Computed values

## Ru(CH2CHCHCH2)(ads) → Ru(CH2CHCHCH)(ads) + H(ads) on the Ru(10-11) surface
rev-vdW-DF2 results
C-H distance in the transition state (breaking bond): 1.52 Å
magnitude of the transition state's imaginary frequency (rigid slab): 906 cm-1
net Bader charge on the adsorbate in the transition state: -0.35 e
zero-point correction to the forward barrier: -0.18 eV